Computed values

Crystal  Symmetry  Case  Theory  Full-matrix-element hole mobility [cm²/(V s)]
Mg2Ga2Te2Se3  P-3m1, #164  carriers: holes  full matrix elements in PBEsol, on HSE06's bands  52